DFT results

| Compound | Functional | Remark | Result |
|---|---|---|---|
| ZnSe(110)/MoSe2(0001) | r2SCAN+rVV10 | - | work of separation 0.242 J/m²; shortest distance across 3.54 Å; interface dipole 0.0153 eV |
| Fm-3m MgO(100) on Fd-3m ZnRh2O4(110), fit 2 | r2SCAN+rVV10 | - | work of separation 1.27 J/m²; shortest distance across 2.07 Å; interface dipole -0.615 eV |
| Ba3In2O6(001)/cubic CdS(100) | r2SCAN+rVV10 | - | work of separation 0.852 J/m²; shortest distance across 2.20 Å; interface dipole -1.54 eV |
| P42/mnm IrO2(100) on P63/mmc Hf(0001) | r2SCAN+rVV10 | - | work of separation 7.44 J/m²; shortest distance across 1.98 Å; contact potential 1.53 eV |
| body-centered cubic W(110)/YPO4(100), coincidence cell 2 | r2SCAN+rVV10 | this method failed a lab check: work of separation | work of separation 1.00 J/m² |
| CsBr(110)/B2O3(01-11) | r2SCAN+rVV10 | - | work of separation 0.282 J/m²; shortest distance across 2.29 Å; interface dipole -0.876 eV |
| AlN(10-10)/OsSb2(101), coincidence cell 2 | r2SCAN+rVV10 | - | work of separation 1.62 J/m²; shortest distance across 2.12 Å; interface dipole -0.291 eV |
| Au(111)/MgWO4(010) | r2SCAN+rVV10 | this method failed a lab check: work of separation | work of separation 0.521 J/m² |